Computed values

r²SCAN run on InGaZnO4 quenched into the amorphous state at 3 K ps⁻¹, O atom (bonded to 1 In and 3 Ga; to 1 In and 2 Ga without the defect; 2.87 Å from the defect) at an O vacancy (charge +2; the missing O was bonded to 2 In and 2 Ga; nearest metals Ga at 2.0 Å, Ga at 2.3 Å, In at 2.5 Å, In at 2.5 Å and Ga at 3.0 Å) (remark: such values missed their lab check; a learned potential made the glass) finished: C_Q (e²qQ/h) of ¹⁷O = -3.05 MHz, quadrupolar asymmetry parameter ηQ = 0.74
r²SCAN run on amorphous In-Ga-Zn oxide (In:Ga:Zn = 5:1:6), O atom (bonded to 2 In and 2 Zn; 2.83 Å from the defect) at an O vacancy (charge 0; the missing O was bonded to 1 In, 1 Ga and 2 Zn; nearest metals Ga at 1.7 Å, In at 1.8 Å, Zn at 1.9 Å, Zn at 2.8 Å and Zn at 2.9 Å) (remark: such values missed their lab check; a learned potential made the glass) finished: C_Q (e²qQ/h) of ¹⁷O = 2.18 MHz, quadrupolar asymmetry parameter ηQ = 0.77